- C4H6N4O3S2 (P-1): r2SCAN+D4 E_f -0.34 eV per atom
- Cs2NiTe2 (C2/m): vdW-DF (remark: doubtful: it includes the strain energy of another functional's geometry) E_f -0.67 eV per atom
- Hg2Mg3S8Zn3 (P3m1): BEEF-vdW (remark: doubtful: it includes the strain energy of another functional's geometry) E_f -0.88 eV per atom
- HgMg2Se4Sn (C2/m): PET-OMat-S+D3(BJ) (machine-learned potential) E_f -0.74 eV per atom
- O6Pb2ScTa (P21/c): LDA (remark: doubtful: it includes the strain energy of another functional's geometry) E_f -2.75 eV per atom
- BaCd3O4 (Cmmm): PBEsol E_f -1.40 eV per atom
- TaTi5 (Amm2): HSE06 (remark: doubtful: it includes the strain energy of another functional's geometry) E_f 0.07 eV per atom
- C20H12Br2N4O4 (Cc): LDA (remark: doubtful: it includes the strain energy of another functional's geometry) E_f -0.20 eV per atom
- HfS4Sr2 (Pbam): LDA (remark: doubtful: it includes the strain energy of another functional's geometry) E_f -2.04 eV per atom
- Ag3Co2Ru3 (Amm2): PBEsol E_f 0.46 eV per atom
- Fe3GaZn2 (P4/mmm): LDA (remark: doubtful: it relaxed to a cell whose proportions differ from the given one's by over 8%) E_f 0.00 eV per atom
- S5Te3W3Zr (P3m1): HSE06+D3(BJ) (remark: doubtful: it includes the strain energy of another functional's geometry) E_f -0.72 eV per atom